DFT results

MgNi2In2 (P21/m) was studied in r2SCAN meta-GGA, where its abs. cross section per particle volume (small sphere in water, 400–700 nm) equals 15 μm²/μm³ and its abs. cross section per particle volume (small sphere in water, 700–1350 nm) equals 8.6 μm²/μm³.